Calculated properties

- Sc3PbB in Pm-3m, r2SCAN structure: r²SCAN + SOC + Boltzmann transport with a constant relaxation time (remark: the same calculation in r2SCAN missed its lab check on Hall coefficients for a constant mean free path; the mean Hall coefficient's sign depends on the scattering that is assumed) low-field ordinary Hall constant at 295 K (positive if hole-like) -23.6 ×10⁻¹⁰ m³/C
- amorphous Si3N4 with 4.3 NH2 and 4.3 NH per nm², Mo(CO)6 adsorbed on a full inhibitor layer of HCOOH (bound by HCOOH + NH2* → CHO2* + NH3; 4.3 per nm²), 1.16 nm² cell, gas at 10 Pa: transition-state theory on ωB97M-V//r²SCAN+rVV10 (remark: not checked against measurements; one patch of a glass that a learned potential made; the slab has a lower form; with estimated vibrations) log10 of the equilibrium fractional coverage by the intact molecule at 250 °C, ignoring reactions -7.4
- bare TiN(100), ordered monolayer of the phosphonic acid C11H25O3P (R-PO(OH)2 → RPO3H* + ½ H2, R = undecyl), 3.2 molecules per nm², 2 per cell: BEEF-vdW on rev-vdW-DF2 geometries (remark: this kind of calculation missed its lab check; such changes were mostly too negative) change in work function after coating (Δφ) 0.43 eV
- low-density amorphous structure of InGaZnO4 at 5.53 grams per cubic centimetre, O atom (bonded to 1 Ga and 3 Zn; 2.75 Å from the defect) at an O vacancy holding two H (charge +2; as one H on metal and a hydroxyl; the missing O was bonded to 2 In and 1 Zn; nearest metals In at 2.1 Å, In at 2.1 Å, Zn at 2.6 Å, Zn at 3.6 Å and Zn at 3.6 Å): HSE06 on r²SCAN geometries (remark: such values missed their lab check; a learned potential made the glass) C_Q(¹⁷O) 2.94 MHz
- trimethylsilylated amorphous SiO2 (2.1 OSi(CH3)3 nm⁻², 2.1 OH nm⁻²), etch step (*O)3Si(OH) + HF(g) → (*O)2SiF(OH) + *OH (HF breaking the Si-O back bond), initial coordination shell of the reacting Si: 4 O at 1.60, 1.61, 1.62 and 1.65 Å, scissile bond 1.60 Å, supercell area 1.45 nm²: HSE06-D3(BJ)//r²SCAN+rVV10 with a ωB97M-V cluster correction (remark: r2SCAN+rVV10 missed its lab check on barriers; one patch of a glass that a learned potential made; one site of one small amorphous model) activation energy from the adsorbed state 1.49 eV, transition-state energy relative to the separated reactants 1.08 eV, reverse barrier 0.54 eV
- native oxide of tungsten, modeled as amorphous WO3 with 4.1 OH per nm², reaction Hf(MeCp)2Me2 → Hf(MeCp)2Me* + Me* (Hf(MeCp)2Me2 = dimethylbis(methylcyclopentadienyl)hafnium), 1.46 nm² supercell, gas pressure 10 Pa: transition-state theory on optB88-vdW//r²SCAN+rVV10 (remark: r2SCAN+rVV10 missed its lab check on sticking probabilities; one patch of a glass that a learned potential made; the product can fall back, so it assumes a further step that takes 1 s; with estimated vibrations) lg(r_net / s⁻¹) per site, competing pathways excluded, T = 150 °C 2.1, lg(r_net / s⁻¹) per site, competing pathways excluded, T = 250 °C -0.6, lg(r_net / s⁻¹) per site, competing pathways excluded, T = 350 °C -2.9, lg(r_net / s⁻¹) per site, competing pathways excluded, T = 450 °C -4.6
- the gas-phase reaction Hf(MeCp)Me3 → Hf(MeCp)Me2 + Me: ωB97M(2)//PBE0-D3(BJ) (remark: not checked against measurements) reaction enthalpy for bond cleavage at 298 K 332.8 kJ/mol
- Wulff shape of polar orthorhombic (Pca21) Hf0.5Zr0.5O2, polar axis c, bare, built from the faces (001), (010), (011), (100), (101), (110), (111): r²SCAN+rVV10 (remark: not checked against measurements) area share of the (101) faces 0.0 %
- gas-phase reaction HfCl3(NiPr2) → HfHCl3 + iPrN=CMe2: transition-state theory on PBE0-D3(BJ) (remark: not checked against measurements; the saddle lies below the separated products) log10[k∞(200 °C)/s⁻¹] -5.8, log10[k∞(300 °C)/s⁻¹] -2.4, log10[k∞(400 °C)/s⁻¹] 0.0
- surface-bound SiBr3I on silicon-terminated tetragonal MoSi2(112): rev-vdW-DF2 (remark: an adsorbate has partly split) d_min(Br–Si), adsorbate Br to surface Si 2.33 Å, d_min(I–Si), adsorbate I to surface Si 2.61 Å, length of the longest Br-Si bond within the adsorbed species 2.86 Å, d(Si–I) in the adsorbate 2.90 Å
- SiCl3CH3* dissociation to CH3* and SiCl3* on the silicon-terminated (021) surface of C49-phase TiSi2 (a < c < b setting): harmonic transition-state theory on RPBE//rev-vdW-DF2 base-10 logarithm of the per-site reverse rate constant in s⁻¹ at 300 °C and unit coverages -7.5, log10 of the reaction probability per incident gas molecule at 300 °C -24.7
- gas-phase dissociative electron attachment e⁻ + TaCl4(SMe) → TaCl3(SMe) + Cl⁻: r²SCAN-D4//ωB97X-D3(BJ) (remark: not checked against measurements) reaction threshold energy from thermochemistry at 0 K 0.17 eV